DFT results

Compound & Space group & Case & Functional & Remark & Substitution energy [eV] \\
\hline
yttrium niobate & P2/c, monoclinic & Ti$_{\mathrm{Nb}}$, substituted fraction x = 1/4 & RPBE & doubtful: it includes the strain energy of another functional's geometry & 1.52 \\
Mo$_{3}$Te$_{8}$W & Pm, monoclinic & Se$_{\mathrm{Te}}$ (site 1 of 8), substituted fraction x = 1/16 & r2SCAN+D3(BJ) & - & -0.64 \\
ZrTi5 & P-6m2 & Ta substituting for Zr, 1 in 4 & PET-OMat-S (machine-learned potential) & - & 0.12 \\
MoSe$_{4}$V & P-6m2, hexagonal & Bi$_{\mathrm{Mo}}$, substituted fraction x = 1/4 & DFT (PBEsol) & doubtful: it includes the strain energy of another functional's geometry & 5.05 \\
K2NaInP2 & C2/c & Sn substituting for In, 1 in 4 & DFT (PBE) & - & 0.77 \\
CdCuGe & Ima2, orthorhombic & Bi$_{\mathrm{Ge}}$, substituted fraction x = 1/8 & DFT (PBE) & doubtful: it includes the strain energy of another functional's geometry & 0.18 \\
Pb3ZrTi2O9 & P4mm & Li substituting for Pb (site 3 of 3), 1 in 6 & DFT (PBE) & - & 0.11 \\
NbO$_{5}$Ta & Pm, monoclinic & Cl$_{\mathrm{O}}$ (next to 2 Ta), substituted fraction x = 1/20 & DFT (r2SCAN) & - & 3.49 \\
H$_{7}$OZr$_{4}$ & P-43m, cubic & Nb$_{\mathrm{Zr}}$, substituted fraction x = 1/8 & DFT (PBEsol) & doubtful: it includes the strain energy of another functional's geometry & 1.55 \\
BiPtSb & R3, rhombohedral & In$_{\mathrm{Sb}}$ (site 2 of 2), substituted fraction x = 1/8 & PET-OMAD-S (machine-learned potential) & - & 0.47 \\
HfO$_{8}$Si$_{2}$Sn & I-4m2, tetragonal & Bi$_{\mathrm{Si}}$ (site 2 of 2), substituted fraction x = 1/6 & PET-OMat-S (machine-learned potential) & - & 8.82 \\
Al$_{8}$SSe$_{7}$ & Pm, monoclinic & Sb$_{\mathrm{Se}}$ (site 5 of 7), substituted fraction x = 1/14 & MACE-MPA-0+D3(BJ) (machine-learned potential) & - & 2.33 \\